Simulation summary

compound  space group  system  theory  remark  result
AgBF$_4$  Cmcm  Cl incorporated on the F sublattice (site 1 of 2), substituted fraction x = 1/24  r²SCAN  -  calculated largest energy gap near the Fermi level 3.362 eV; calculated ε(lowest unoccupied) − ε(highest occupied) 3.362 eV
La2Ni2GeAs  P-6m2  -  PBEsol+DMFT  -  largest screened d-shell local moment in the paramagnetic phase 0.091 μ_B; largest instantaneous d-shell moment m$_{inst}$ 1.019 μ_B
In$_2$NP  Cm  O incorporated on the P sublattice (site 3 of 3), substituted fraction x = 1/9  HSE  -  calculated ε(lowest unoccupied) − ε(highest occupied) 0.000 eV
Ag$_2$AlBa  P6$_3$/mmc  -  GGA-PBEsol  -  B$_0$ 46 GPa
GeNi(10$\bar{1}$0) surface  P6/mmm  film thickness 14.3 Å  TASK  doubtful  WF 4.24 eV
brownmillerite Al$_2$Ca$_2$O$_5$  -  Bi incorporated on the Ca sublattice, substituted fraction x = 1/8  PBEsol+D3(BJ)  -  total spin moment m$_s$ of the cell 1 μ_B; largest single-site spin moment (m$_{max}$) 0.221 μ_B
Ag$_2$HfTi(110) surface  P4mm  film thickness 7.1 Å  rev-vdW-DF2  -  WF 4.37 eV
chalcopyrite As$_2$BeSi  I$\bar{4}$2d  -  GGA-PBEsol  -  polycrystalline shear modulus in the Voigt-Reuss-Hill approximation 57.92 GPa; isotropic Young's modulus in the Voigt–Reuss–Hill (VRH) scheme 140.7 GPa; C$_{11}$ 138.5 GPa; C$_{12}$ 53.71 GPa; C$_{13}$ 53.64 GPa; C$_{33}$ 140.9 GPa
Co$_3$Si(100) surface  Pmmn  film thickness 5.9 Å  GGA-PBEsol  -  E$_{surf}$ 2.22 J/m2
Ag3As2O8  P-1  neutral Ag vacancy (4-fold site), 26-atom cell, from the pure elements  HSE  doubtful: it includes the strain energy of another functional's geometry  defect formation energy 2.16 eV
AgIn$_2$SbTe$_2$  Cm  -  r²SCAN  -  calculated largest energy gap near the Fermi level 0.228 eV; calculated ε(lowest unoccupied) − ε(highest occupied) 0.228 eV
Cu$_{11}$NiPt$_4$  Fmmm  neutral Cu vacancy (site 3 of 5), 32-atom simulation cell  HSE12s  -  density of states within about 0.4 eV of the Fermi energy 0.305 states/eV per atom
Ca$_3$InO(11$\bar{2}$0) surface  P6$_3$/mmc  film thickness 10.2 Å  HSE  -  calculated energy band gap 0.00 eV
BiPSc$_2$  R3m  -  r²SCAN  -  a 3.815 Å; c lattice constant 21.55 Å
MAX-phase GaNTi$_2$  -  -  PET-OMat-S (machine-learned potential)  -  enthalpy of formation -1.23 eV atom⁻¹
B$_2$FeMo$_2$  P4/mbm  C incorporated on the B sublattice, substituted fraction x = 1/12  r²SCAN  -  substitution energy 1.87 eV
LiBa3Ru2O9  P-3m1  neutral Ba vacancy (site 2 of 2), 30-atom cell  GGA-PBEsol  -  density of states within about 0.4 eV of the Fermi energy 0.607 states/eV per atom
CuGa$_2$Rh$_4$Zn  P4/mmm  -  r2SCAN+D3(BJ)-ATM  -  density of states within about 0.4 eV of the Fermi energy 0.584 states/eV per atom
δ-CMo  -  -  GGA-PBEsol  -  volume 10.1 Å³ per atom
Zr3GeN  Cmcm  Hf substituting for Zr (14-fold site), 1 in 18  mBEEF  doubtful: it includes the strain energy of another functional's geometry  substitution energy 0.12 eV
thoreaulite (O$_6$SnTa$_2$)  -  Nb incorporated on the Sn sublattice, substituted fraction x = 1/4  HSEsol  -  calculated largest energy gap near the Fermi level 1.901 eV; calculated ε(lowest unoccupied) − ε(highest occupied) 0.990 eV; total spin moment m$_s$ of the cell 3 μ_B; largest single-site spin moment (m$_{max}$) 1.357 μ_B
Mo$_2$N$_4$TaW  P$\bar{3}$m1  Bi incorporated on the Mo sublattice, substituted fraction x = 1/8  r²SCAN  -  substitution energy 6.02 eV
AlIn$_3$N$_7$Sc$_3$  R3m  Ti incorporated on the Sc sublattice (site 1 of 3), substituted fraction x = 1/9  HSE  -  calculated largest energy gap near the Fermi level 1.635 eV; calculated ε(lowest unoccupied) − ε(highest occupied) 0.000 eV
Al$_4$Mg$_5$Zn$_4$(101) surface  I4/m  film thickness 11.3 Å  DFT-LDA  -  WF 3.98 eV